DFT results

Q: What does DFT (r2SCAN) give for Ti3ZnB4 (Pmmm)?
A: The ω_p is 2.85 eV, the r.m.s. Fermi speed is 4.16 ×10⁵ m/s, the bulk resistivity × electron mean free path is 26.5 ×10⁻¹⁶ Ω m², the ω_p,min is 2.10 eV, the plasma frequency along the direction where it is highest is 3.28 eV and the resistivity scaling figure of merit ρλ for the best axis is 19.4 ×10⁻¹⁶ Ω m².

Task: estimate the DFT (r2SCAN) result for CaBe2Ge2-type YIr2Si2.
Answer: E_f -1.15 eV atom⁻¹

Q: What does r²SCAN shifted to the HSE06 gap with spin–orbit coupling give for PbZrO3 (Pnma, no. 62)?
A: The direct optical absorption onset E_onset at 1 μm⁻¹ is 3.44 eV, the theoretical onset–gap separation (E_onset − E_gap) is 0.08 eV, the direct optical absorption onset E_onset at 10 μm⁻¹ is 3.99 eV, the direct-transition absorption coefficient α(589 nm) is 0.00 per μm and the ideal solar cell efficiency for a 0.5 μm thick absorber with direct absorption only is 1.5 %.

Task: estimate the r²SCAN+U result for Na6FeF8 (Immm, no. 71).
Answer: separation of the valence-band edges of the two spin channels 1.69 eV

Task: estimate the DFT (r2SCAN) result for Ni8Ru (I4/mmm, no. 139) (remark: metallic, and in good metals electrons carry most of the heat).
Answer: Pugh's ratio B/G 2.07, longitudinal wave velocity 6.16 km s⁻¹, transverse acoustic velocity 3.34 km s⁻¹, average sound velocity 3.73 km s⁻¹, T_Debye 499 K and κ_min 1.4 W/(m K)

Task: estimate the r²SCAN+U result for CoTi3V2(PO4)6 (P1, no. 1).
Answer: occupation n_3p per P atom 1.0, normalized first moment of the occupied P 3p projected density of states about the VBM -7.45 eV, occupation n_2p per O atom 5.0 and normalized first moment of the occupied O 2p projected density of states about the VBM -5.23 eV

Task: estimate the DFT (r2SCAN) result for Ca2Pd3ZnSi4 (P-4m2).
Answer: incompressibility 107 GPa

Task: estimate the r²SCAN+rVV10 result for Hg2RuBr8 (P-1, no. 2).
Answer: intralayer electron effective mass 4.3 m_e, conduction-band density-of-states effective mass 4.9 m_e, effective DOS N_c (T = 300 K) 2.7e+20 cm^-3, energy separation to the next conduction band of the same spin 0.28 eV, effective mass (holes) 15 m_e and in-plane hole effective mass 15 m_e

Task: estimate the r²SCAN+U result for Sr3YCr2O8 (P1, no. 1).
Answer: Pugh's ratio B/G 1.69, longitudinal wave velocity 6.81 km s⁻¹, transverse acoustic velocity 3.92 km s⁻¹, average sound velocity 4.35 km s⁻¹, T_Debye 553 K and κ_min 1.5 W/(m K)

Q: What does DFT (r2SCAN) give for Li8NpSe6 (R-3, no. 148)?
A: The energy above the convex hull is 3 meV per atom, the atomization energy per atom is 3.62 eV atom⁻¹, the density ρ is 4.26 g/cm3 and the spin-orbit-corrected formation energy per atom is -1.475 eV atom⁻¹.

Q: What does r²SCAN+rVV10 give for KBBr3 (P21/c)?
A: The B NQCC (absolute value) is 2.30 MHz and the highest-frequency B NQR line is 1.15 MHz.

Task: estimate the DFT (r2SCAN) result for LaY3Au2 (Pmc21, no. 26).
Answer: L* 78, redness (a*) 1, b* value 7 and C* value in CIELAB color space 7

Task: estimate the DFT (r2SCAN) result for Sr2MnN2 (C2/m, no. 12).
Answer: E_f -0.79 eV atom⁻¹

Task: estimate the DFT (r2SCAN) result for Sr2Zn5Sn3 (Ibam, no. 72).
Answer: L* 80, redness (a*) -1, b* value 0.00 and C* value in CIELAB color space 1

Task: estimate the DFT (r2SCAN) result for SrCa2Ge6 (P6/mmm, no. 191).
Answer: 400–700 nm absorption cross section per volume of a sphere in water in the small-particle limit 16 μm²/μm³ and 700–1350 nm absorption cross section per volume of a sphere in water in the small-particle limit 10 μm²/μm³

Q: What does DFT (r2SCAN) give for TlS2IO8 (C2/m, no. 12)?
A: The S–O nearest-neighbor distance is 1.44 Å, the I–O nearest-neighbor distance is 2.15 Å and the Tl–O nearest-neighbor distance is 2.84 Å.